Simulation summary

triclinic NiCuF₅ (P1̄, No. 2) / r2SCAN+U / mass density 4.74 g/cm³ / energy relative to competing phases 23 meV per atom
orthorhombic RbCsO (Pnma, No. 62) / r2SCAN / mass density 4.50 g/cm³ / cohesive energy (E_coh) 2.50 eV atom⁻¹
hexagonal AuBaSi (P6₃/mmc, No. 194) / r2SCAN / mass density 7.38 g/cm³ / energy relative to competing phases 49 meV per atom / cohesive energy (E_coh) 4.04 eV atom⁻¹ / D(EF) 0.68 per eV per atom
tetragonal LaSbSe (P4/nmm, No. 129) / PBE / mass density 6.63 g/cm³ / cohesive energy (E_coh) 4.71 eV atom⁻¹ / D(EF) 0.10 per eV per atom
orthorhombic beryllium telluride (Pnma, No. 62) / r2SCAN / mass density 4.31 g/cm³ / energy relative to competing phases 153 meV per atom / cohesive energy (E_coh) 3.35 eV atom⁻¹; vs experiment: BeTe (F-43m): density 5.09 g/cm³, cohesive energy 661 kJ/mol (heats of formation)
monoclinic cesium perchlorate (P2₁/m, No. 11) / r2SCAN+rVV10 / mass density 3.49 g/cm³ / cohesive energy (E_coh) 3.06 eV atom⁻¹; vs experiment: CsClO4 (orthorhombic, Pnma): density 3.327 g/cm³ (277 K)
monoclinic Co₃O₅B (P2/m, No. 10) / r2SCAN+U / mass density 5.27 g/cm³ / energy relative to competing phases 40 meV per atom / D(EF) 0.26 per eV per atom
rhombohedral chromium(III) oxide (R3̄c, No. 167) / PBE / mass density 5.19 g/cm³ / energy relative to competing phases -112 meV per atom / cohesive energy (E_coh) 5.50 eV atom⁻¹; vs experiment: density 5.21 g/cm³ (eskolaite, 298 K), cohesive energy 5.5294 eV per atom (hexagonal, 0 K)